Simulation summary

Q: What does DD-r2SCAN give for Au on Mg's site in MgO (space group Fm-3m) (net spin 1 μB at charge +2 and 2 μB at charge +1) (remark: the spin is unsure)?
A: The transition level above valence band (+2/+1) is 2.17 eV and the transition level below conduction band (+2/+1) is 6.45 eV.

Task: estimate the PBE0-D3(BJ)//ωB97X-D3(BJ) result for Mo(NH$_2$)$_2$Cl$_2$ + NH$_3$ → Mo(NH$_2$)$_3$Cl + HCl (gas-phase protonolysis) (remark: the same calculation in ωB97M-V missed its lab check on transition metals' reaction enthalpies).
Answer: reaction enthalpy at 298 K 76.2 kJ/mol

Task: estimate the G0W0@ωB97X-D3(BJ)//ωB97X-D3(BJ) result for gaseous Ru(acac)2 (name: bis(acetylacetonato)ruthenium) (remark: not checked against measurements).
Answer: binding energy of occupied level 13 (counted from the highest, with levels of like energy grouped) 12.7 eV, binding energy of occupied level 14 (counted from the highest, with levels of like energy grouped) 13.0 eV, binding energy of occupied level 15 (counted from the highest, with levels of like energy grouped) 13.2 eV, binding energy of occupied level 16 (counted from the highest, with levels of like energy grouped) 13.4 eV, binding energy of occupied level 17 (counted from the highest, with levels of like energy grouped) 13.6 eV and binding energy of occupied level 18 (counted from the highest, with levels of like energy grouped) 14.1 eV

Q: What does PBEsol ΔSCF on r2SCAN+rVV10 geometries give for a surface O atom (bonded to Ir, and to Si of the adsorbate; 0.8 Å above the adsorbate-free surface's top heavy atom) beside reacted SiBr4 (split into Br2Si (on Ir and O) and 2 × Br (on Ir)) on Ir(111), with a quarter layer of O in fcc hollows (2×2) (coverage 0.98 per nm²) (remark: its lab check passed, but had no case like this; other products may be lower)?
A: The core-level O 1s binding energy (from the Fermi level, calibrated to one measured line) is 529.42 eV.

Task: estimate the PBE0-D3(BJ)/SMD//B3LYP-D4 result for the aqueous cleavage of the Si-Si bond of Si(SiH3)F2-SiH3 (a cluster model of silicon) by OH⁻ (no further explicit waters, etchant at 1 mol/L, associative path) (remark: this method missed its lab check; in ωB97M-V/SMD it lies below a neighboring minimum, so is no barrier from that side; with so few waters the separated reactants lie too high, so the etchant seems too reactive).
Answer: Gibbs energy of the third transition state relative to the separated reactants (H transfer, 25 °C) -89.3 kJ/mol

Task: estimate the r2SCAN+rVV10 result for the etch step (*Ge)(*Si)(*SiF)GeF + H(g) → (*Ge)(*SiF)GeHF + *Si• (H• breaking the Ge-Si back bond, from the Ge side) on F-terminated Si$_{0.5}$Ge$_{0.5}$(100)-(2×1) with one F per dimer atom (at a site with one Ge that starts bonded to F at 1.75, Si at 2.40, Si at 2.47 and Ge at 2.44 Å, whose 2.40 Å bond breaks, 1.22 nm² cell) (remark: not checked against measurements; one random arrangement of the alloy).
Answer: reaction energy (from the separated reactants to the product) -1.05 eV and reaction energy (from the separated reactants to the product, at the best site found) -1.19 eV

Task: estimate the HISS result for an interstitial W atom in corundum (Al$_2$O$_3$) (net magnetization 1 μB (q = +5), 0 μB (q = +4)) (remark: one charge is never the lowest (negative U); the same atoms are lower as another defect; it has rearranged away from the named sites; an unsure charge correction).
Answer: mass-weighted displacement ΔQ between the charge states (+5/+4) 4.83 amu^½ Å and largest displacement of an atom between the charge states (+5/+4) 0.86 Å

Task: estimate the r2SCAN result for Ge on Hf's site near the interface of monoclinic HfO2(001) on amorphous SiO2 (0.5 Å into the monoclinic HfO2 from interface 2, at a site bonded to 7 O) (remark: one site in one model; involves a charge at which the stack's own anions bond to each other; the same calculation in HSE06 missed its lab check).
Answer: transition level above valence band of monoclinic HfO2 (+2/0) 0.39 eV

Task: estimate the r2SCAN+rVV10 result for hydroxylated bixbyite Y$_2$O$_3$ (111) slab, 3.1 bridging OH per nm², 3.1 OH per nm² replaced by Br (A = 1.94 nm² per surface cell).
Answer: number of broken back bonds in the cell 0

Q: What does PBEsol give for Mn substituting for Al at the Σ5 (210)[001] symmetric tilt grain boundary in NiAl with the CsCl structure (areal solute density 1/0.73 nm⁻²) (remark: not checked against measurements)?
A: The Rice-Wang change in the work of separation per solute atom (negative if embrittling) (solute left where the cleavage finds it) is 0.47 eV.

Task: estimate the rev-vdW-DF2 result for CH$_3$NCH$_2$ on the Si-terminated (110) surface of Mo$_3$Si precovered with 8.9 C/nm² (lateral cell area: 1.35 nm²) (remark: the surface itself rearranges; may include a further rebuilding of the surface).
Answer: net Bader charge on the adsorbate -0.98 e, work function change on adsorption -0.19 eV and highest harmonic wavenumber of the adsorbate 2989 cm-1

Q: What does r2SCAN give for an In atom (bonded to 5 O; to 6 O without the defect; 2.49 Å from the defect) at an O vacancy (charge 0; the missing O was bonded to 4 In; nearest metals In at 2.0 Å, In at 2.0 Å, In at 2.5 Å, In at 2.6 Å and In at 3.3 Å) in In-Zn-O in the amorphous phase (In:Zn at. ratio 2:1) (remark: such values missed their lab check, which had only other elements; a learned potential made the glass; it may ionize in a larger cell; includes a lasting rearrangement of the glass)?
A: The quadrupole coupling C_Q of ¹¹⁵In is 280 MHz and the field-gradient asymmetry η is 0.33.

Q: What does RPBE at r2SCAN's lattice give for Cl substituting for C paired with As substituting for Si in 4H-SiC (polytype 4H, total charge Q = +2, local symmetry Cs)?
A: The mean distance from Cl to 3 Si neighbours (for the defect's Cl) is 2.251 Å.

Q: What does r2SCAN give for N substituting for O paired with La substituting for Zr in monoclinic ZrO$_2$ (charge 0, on the O site with 4 Zr at 2.15 to 2.27 Å, atom: N with 1 O at 1.52 Å, 3 Zr at 2.11 to 2.38 Å and 1 La at 2.48 Å, part of the defect)?
A: The Bader charge of N (ground state) is -1.01 e.

Q: What does HSE06 give for B on a lattice site paired with Au on a lattice site in c-Si (lowest-energy configuration for each charge state) (remark: the spin is unsure; the pair may not be bound; a charge isn't stable at this strain)?
A: The change in formation energy at -2% biaxial strain in the (001) plane in the most favourable orientation (charge -1, Fermi level at the valence band top) is -332 meV.

Q: What does r2SCAN give for C substituting for O in HfO$_2$ (space group Pca2$_1$) (on O bonded to 3 Hf at 2.10 Å on average, magnetization 1 μB per cell at charge +1 and 0 μB per cell at charge 0, not the lowest-energy form at charge +1) (remark: such energies were too low in their lab check)?
A: The vertical emission energy if radiative (electron capture at charge +1) is 1.61 eV, the vertical photoionization energy (electron release from charge 0) is 3.78 eV, the vertical emission energy if radiative (hole capture at charge 0) is 1.15 eV and the vertical photoionization energy (hole release from charge +1) is 3.33 eV.

Q: What does r2SCAN give for an O atom (bonded to 3 In and 1 Zn; to 3 In without the defect; 3.62 Å from the defect) at interstitial H (charge -1; as a hydroxyl; nearest metals Ga at 2.7 Å, Zn at 2.7 Å, In at 2.8 Å, In at 3.0 Å and In at 3.2 Å) in amorphous In-Ga-Zn-O (In:Ga:Zn = 10:1:1) (remark: not checked against measurements; a learned potential made the glass; it may ionize in a larger cell; metals trap two of the electrons, and in HSE06 such forms are almost never as stable as charge +1; includes a lasting rearrangement of the glass; without the cell's charged background, about 0.2 eV higher per unit of positive charge; with the core hole its sign may differ)?
A: The initial-state O 1s binding-energy shift (relative to its element's mean in the defect-free film) is -0.38 eV and the initial-state O 1s binding-energy shift (relative to the same atom without the defect) is -0.55 eV.

Q: What does r2SCAN give for a Zn atom (neighbours O at 1.96, 1.98 and 2.00 Å; H at 1.64 Å; nearest metal Zn at 3.05 Å; 1.64 Å from the defect) at interstitial H (charge -1; as H on metal; nearest metals Zn at 1.6 Å, Zn at 1.8 Å, Zn at 3.0 Å, Zn at 3.6 Å and Ga at 3.7 Å) in amorphous In-Ga-Zn-O (In:Ga:Zn = 3:1:2) (remark: such values missed their lab check; a learned potential made the glass; usually not the lowest form at this charge; includes a lasting rearrangement of the glass; the sign means little, as η is near 1)?
A: The quadrupole coupling C_Q of ⁶⁷Zn is -18.5 MHz and the field-gradient asymmetry η is 0.97.

Q: What does HSE06 give for an N atom (bonded to 1 H at 1.01 Å and 3 Ga at 1.95 to 1.97 Å; bonded to the added H; 6.2 Å into the GaN from the interface at the N face (000-1) of GaN) at interstitial H (charge +1; 5.2 Å into the GaN from the interface at the N face (000-1) of GaN) in a stack of Si3N4 on the polar faces of GaN (remark: one small model of the interface)?
A: The intrinsic-atomic-orbital (IAO) charge of N (ground state) is -0.79 e.

Task: estimate the binary-encounter-Bethe (BEB) theory on G0W0 levels//ωB97X-D3(BJ) result for gaseous MoCl2(NCMe) (name: (acetonitrile)dichloromolybdenum) (remark: not checked against measurements).
Answer: total electron-impact ionization cross section at 70 eV 18.7 Å², total electron-impact ionization cross section at 100 eV 18.1 Å², total electron-impact ionization cross section at 200 eV 14.3 Å², total electron-impact ionization cross section at 500 eV 8.35 Å² and total electron-impact ionization cross section at 1000 eV 5.05 Å²

Q: What does ωB97M-V//ωB97X-D3(BJ) give for gaseous Cu(cyclo[CH2CH2CHCHCH2CHCHCH])(hfac) (hfac: hexafluoroacetylacetonate)?
A: The ground-state spin multiplicity is 2.

Q: What does PBEsol on r2SCAN geometries give for Na_Mo in a-Mo$_2$C (avg. over sites) (remark: not checked against measurements; a learned potential made the glass)?
A: The substitution energy (against bulk Na and bulk Mo) is 2.67 eV.

Q: What does rev-vdW-DF2//r2SCAN+rVV10 give for the reaction N-AlMe(OiPr)* + N2H4 → N-Al(OiPr)(NHNH2)* + CH4 (co-reactant's ligand exchange; following N-H* + AlMe2(OiPr) → N-AlMe(OiPr)* + CH4; the grafted Al is bonded to one N and two NH2 of the surface) on β-Si$_3$N$_4$(0001) (NH$_2$: 6.0/nm², NH: 6.0/nm²) (lateral cell size 1.50 nm²) (remark: not checked against measurements)?
A: The adsorption energy before reaction (negative if bound) is -0.50 eV, the reaction energy (from the separated reactants to the separated products) is -1.06 eV, the reaction energy (from the separated reactants to the adsorbed products, before desorption) is -1.21 eV and the desorption energy of the gaseous product is 0.15 eV.

Q: What does ωB97X-D3(BJ) give for the product complex of the gas-phase ligand exchange Hf(N(CH3)2)4 + SiH2I2 → Hf(N(CH3)2)3I + SiH2IN(CH3)2 (singlet state)?
A: The Si-N distance (bond that the reaction forms) is 1.80 Å and the Si-N Mayer bond order (bond that the reaction forms) is 0.84.

Task: estimate the HSE06 result for Re on Ga's site in InGaZnO4 (space group P2/m) (Ga and Zn ordered in rows, charge +1, spin 3/2, about C1 symmetry, nucleus: Ga with 4 O at 1.88 to 1.92 Å, 3.18 Å from the atom with the most spin) (remark: the isotropic part lacks core polarization).
Answer: principal ⁶⁹Ga hyperfine value (smallest in size) 47.8 MHz, principal ⁶⁹Ga hyperfine value (middle in size) 48.0 MHz and principal ⁶⁹Ga hyperfine value (largest in size) 52.9 MHz

Task: estimate the harmonic transition-state theory on RPBE//rev-vdW-DF2 result for the elementary step SiH$_3$Cl* → SiH$_2$Cl* + H* at the Si/Ti-terminated (0001) surface of Ti$_5$Si$_3$ (remark: the saddle has no imaginary mode on a rigid slab; the program warned about an electronic state; the barrier may be too low, as DFT didn't follow the whole path; it probably has a faster way to split).
Answer: log10 of the reaction probability per collision from the gas (300 °C) 0.0

Q: What does LAK on r2SCAN geometries give for an O atom (bonded to 3 Ga at 1.80 to 2.13 Å) in amorphous Ga2O3 (defect-free, quenched sample 8) (remark: such values missed their lab check; a learned potential made the glass; the sign means little, as η is near 1)?
A: The quadrupole coupling C_Q of ¹⁷O is 4.78 MHz.

Q: What does transition-state theory on HSE06-D3(BJ)//r2SCAN+rVV10 with a ωB97M-V cluster correction give for the reaction O-H* + InMe3 → O-InMe2* + CH4 (first ligand exchange) on dried amorphous SiO2, with strained, exposed Si and 1.4 free OH per nm² (lateral cell size 1.45 nm²) (remark: r2SCAN+rVV10 missed its lab check on barriers; one patch of a glass that a learned potential made)?
A: The log10 of the rate of crossing the barrier in s⁻¹ (from the gas at 1 Torr, per free site, 100 °C) is 4.6, the log10 of the rate of crossing the barrier in s⁻¹ (from the gas at 1 Torr, per free site, 200 °C) is 3.7, the log10 of the rate of crossing the barrier in s⁻¹ (from the gas at 1 Torr, per free site, 300 °C) is 3.1 and the log10 of the rate of crossing the barrier in s⁻¹ (from the gas at 1 Torr, per free site, 400 °C) is 2.7.

Q: What does optB88-vdW//rev-vdW-DF2 give for Ru(CO)$_5$ on the Al-terminated (100) surface of RuAl precovered with 22.3 Ru/nm² (lateral cell area: 1.61 nm²) (remark: the same calculation in rev-vdW-DF2 missed its lab check on clean surfaces; the program warned about an electronic state; an adsorbed state may be short-lived; it may split as it lands; the search may have missed a lower arrangement of the layer)?
A: The adsorption energy (negative if bound) is -5.77 eV and the change in adsorption energy from the clean surface (positive if weaker) is -3.62 eV.

Q: What does ωB97X-D3(BJ) give for gaseous Re(CH3N(CH3)NH)Cl4?
A: The dipole moment is 6.57 D.

Q: What does r2SCAN+rVV10 give for the reaction Nb-O + HBr → Nb-Br + H-O of one molecule with one Nb-O bond in amorphous Nb2O5 (at one 2.09 Å bond picked for a low transition state, with the attacked Nb bonded to 5 O, and the leaving O to 2 Nb at an angle of 127° to the bond, in the product) (remark: a learned potential made the glass; other bonds change too; the molecule falls apart with no barrier; the attacked bond doesn't fully break)?
A: The Bader charge of the attacked Nb is 2.79 e, the Bader charge of the leaving O is -1.26 e, the Bader charge of the molecule's Br is -0.59 e and the Bader charge of the transferred H is 0.64 e.

Task: estimate the PW6B95-D3(BJ)//ωB97X-D3(BJ) result for the reactant complex of the gas-phase reaction Si(CH3)3(NHSi(CH3)3) + Si(NH2)(OSiH3)3 → Si(CH3)3(NH2) + Si(CH3)3(NHSi(OSiH3)3) (singlet; second reactant: a molecular model of an amino group on oxide; surface modeled: silicon oxynitride) (remark: not checked against measurements).
Answer: enthalpy at 298 K relative to the separated reactants -34.2 kJ/mol